## C2H2* dissociation to 2 CH* on Rh(111) pre-covered with 23.8 B atoms/nm², 1.01 nm² cell
rev-vdW-DF2 results
remark: this method missed its lab check on clean surfaces' barriers; the layer has a lower arrangement that the search missed; the surface itself rearranges; counts from the reactant's rearranged layer; the top may be too high, as its layer is in a higher form than the reactant's
transition-state level on the energy profile, with the gas-phase reactant as zero: -2.42 eV

## bare amorphous InGaZnO4, surface Zn atom (bonded to 3 O, and to N of the adsorbate; 1.6 Å below the adsorbate-free surface's top heavy atom) beside intact adsorbed NH3, coverage 0.86 per nm²
r²SCAN ΔSCF on r²SCAN+rVV10 geometries results
remark: its lab check passed, but had no case like this; one small patch, and a learned potential made the glass; its calibration, in a metal, may not carry over
Zn 2p3/2 XPS peak position on a binding-energy scale zeroed at the adsorbate-free surface's vacuum level and calibrated with one measured line: 1027.52 eV

## P4mm BaTiO3(001) slab between two RuO2-terminated SrRuO3(001) electrodes held at the same potential, 21 cation planes thick, ending in BaO, cubic perovskite SrRuO3 strained to fit the film, abrupt single-domain model, at the interface that the polarization points away from
r²SCAN+rVV10 results
remark: not checked against measurements
areal density of contacts between barium in the film and ruthenium in the electrode: 25.4 per nm²
smallest interatomic separation between film-side Ba and electrode-side Ru: 3.45 Å
mean interfacial bond length between film Ba and electrode Ru: 3.45 Å
areal density of contacts between barium in the film and strontium in the electrode: 6.4 per nm²
smallest interatomic separation between film-side Ba and electrode-side Sr: 3.97 Å
mean interfacial bond length between film Ba and electrode Sr: 3.97 Å

## hydroxylated wurtzite ZnO(0001), with 5.6 bridging OH per nm², surface Zn atom (bonded to 3 O, and to Cl of the adsorbate; 1.4 Å below the adsorbate-free surface's top heavy atom) beside intact adsorbed MoO2Cl2, coverage 0.92 per nm²
HSE06 ΔSCF on r²SCAN+rVV10 geometries results
remark: its lab check passed, but had no case like this; the slab has an unscreened polarization field; partly dissociated, with a bond stretched by over 18%; the slab's own field lowers the top's lines by roughly 0.2 eV against the substrate's; a bond of the surface opens
EB(Zn 2p3/2) − EB(substrate Zn 2p3/2): 0.77 eV

## amorphous multicomponent oxide with In, Ga and Zn cations in a mole ratio of 10:1:1, In atom (bonded to 4 O at 2.03 to 2.10 Å), defect-free, quenched sample 3
HSE06 on r²SCAN geometries results
remark: such values missed their lab check, which had only other elements; a learned potential made the glass
¹¹⁵In C_Q: -119 MHz

## solid Ga2(C10H22N2O2)(iPr)4 (C10H22N2O2 has SMILES CC(C)(C)N([O-])CCN([O-])C(C)(C)C), molecular crystal, space group P21/c, 4 formula units per primitive cell
rev-vdW-DF2 results
remark: this method missed its lab check on differences between like compounds; this functional's sublimation energies depend on the pseudopotentials
sublimation energy at 0 K without ZPE: 144.4 kJ mol⁻¹
heat of sublimation at 298 K (approximated as static energy − 2RT): 139.4 kJ mol⁻¹
ΔE (crystal → unrelaxed gas-phase molecules): 152.3 kJ mol⁻¹
ΔE_intra (crystal conformation → relaxed gas-phase conformation): -7.9 kJ mol⁻¹

## gaseous GaH3(C2H4), name: (ethylene)trihydridogallium
binary-encounter-Bethe (BEB) theory on Hartree-Fock orbitals with an ωB97M-V threshold results
remark: not checked against measurements
electron-impact TICS at 12 eV: 0.521 Å²
electron-impact TICS at 15 eV: 1.71 Å²
electron-impact TICS at 20 eV: 3.80 Å²
electron-impact TICS at 30 eV: 6.76 Å²
electron-impact TICS at 50 eV: 9.08 Å²
electron-impact TICS at 70 eV: 9.49 Å²

## amorphous InGaO_x (In/Ga = 1/5), Ga atom (neighbours O at 1.88, 1.93, 1.93, 1.97 and 2.10 Å; nearest metal In at 3.11 Å; 7.08 Å from the defect) at an O vacancy holding one H (charge 0; as H on metal; the missing O was bonded to 3 Ga; nearest metals Ga at 1.8 Å, Ga at 1.8 Å, Ga at 2.4 Å, Ga at 3.4 Å and Ga at 3.5 Å)
r²SCAN results
remark: not checked against measurements; a learned potential made the glass; this method's Ga and In couplings were 30 to 70% too small in two measured radicals; the isotropic part lacks core polarization; this form is never the stable one in HSE06
isotropic hyperfine coupling a_iso of gallium-69: 32.1 MHz
principal value of A(⁶⁹Ga) with the smallest magnitude: 30.4 MHz
intermediate-magnitude principal value of the ⁶⁹Ga hyperfine tensor: 30.7 MHz
principal value of A(⁶⁹Ga) with the largest magnitude: 35.1 MHz

## hexagonal La2O3 in No. 164, N-on-O substitution, on the 1a site with 6 La + 6 O neighbours at a mean 2.94 Å
r²SCAN with HSE06 band edges results
remark: r2SCAN misplaces the host's 4f levels; the host's gap may be too narrow; this method missed its lab check
(3+/2+) thermodynamic transition level above the valence band edge: 1.51 eV
(3+/2+) thermodynamic transition level below the conduction band edge: 3.77 eV
(0/-) thermodynamic transition level above the valence band edge: 2.29 eV
(0/-) thermodynamic transition level below the conduction band edge: 2.99 eV

## nitrided SiO2 on Si(001), added F atom (bonded to 1 Si at 1.60 Å; 0.1 Å into the amorphous SiO2 from the interface) at a Si dangling bond (backed by three Si) with added F (charge 0; 0.6 Å into the Si from the interface) in a stack
PBEsol ΔSCF on HSE06 geometries results
remark: atoms' shifts narrowly missed their lab check; one small model of the interface
EB(F 1s) relative to the Si VBM, calibrated with one experimental line: 685.37 eV

## gas-phase dissociative electron attachment e⁻ + MoCp2Br → MoCpBr⁻ + Cp
r²SCAN-D4//ωB97X-D3(BJ) results
remark: not checked against measurements
thermochemical threshold at 0 K: 2.67 eV

## calcium- and silicon-codoped wurtzite AlN, with 16.7% and 16.7% of cation sites occupied, respectively, (0001) film at -2% biaxial strain, one quasi-random Al32Ca8Si8N48 cell
r²SCAN+rVV10 results
remark: not checked against measurements
cell parameter a: 3.117 Å
c-axis lattice parameter: 5.146 Å

## a-SiOCN (11 at.% H, Si40O40N18C10H14 supercell), reaction Si-O + NH3 → Si-NH2 + H-O of one molecule with one Si-O bond, at one 1.65 Å bond picked for a low transition state and for a low product, with the attacked Si bonded to 2 O and 2 N, and the leaving O to 2 Si at an angle of 134° to the bond, in the product
r²SCAN+rVV10 results
remark: the glass is a bond-switching model
q_Bader(attacked Si): 3.16 e
net Bader charge on the departing O: -1.47 e
partial charge (Bader) on the molecule's N: -1.67 e
Bader charge on the transferred H atom: 0.66 e

## gaseous ZrH, name: zirconium monohydride
B2GP-PLYP-D3(BJ)//ωB97X-D3(BJ) results
remark: the doublet is spin-contaminated, so the true gap may differ much; a ground state's spin is unsure
change in electronic energy from quartet to doublet: 0.09 eV

## hydrogen interstitial (H_i) in a-In-Ga-Zn-O with In:Ga:Zn = 3:1:1, 168-atom sample no. 4, Fermi level at the conduction band minimum, against ½H2
HSE results
remark: a learned potential made the glass; the activation energy is too high, to judge by measurements
E_f + Em (lowest formation energy, long-range migration barrier), q = +1: -0.10 eV

## polar orthorhombic Hf0.5Zr0.5O2 (space group 29) with cation-site Sr at 6.25% and compensating O vacancies on 3.12% of the O sublattice, (111) film at 0% biaxial strain, one quasi-random Hf15Zr15Sr2O62 cell
DFT-LDA results
remark: not checked against measurements
εr^S (static, mean): 23.1
low-frequency dielectric constant along the growth direction at constant strain: 23.8
average high-frequency dielectric constant ε∞: 5.20
clamped static relative permittivity along a (long axis): 20.5
static dielectric constant along b at fixed strain: 23.6
polar-axis (c) static dielectric constant, strain-clamped: 25.1